DFT results

We ran PBE on orthorhombic KScTi₂O₆ in Pmm2 (remark: doubtful) and found that its direction-averaged hole mass m_h (harmonic mean) is 2.362 m_e.
We ran PBEsol on Fe5Pt2Ni3 in P4/mmm (+1% biaxial strain in the (001) plane) and found that its volume is 12.0 Å^3/atom.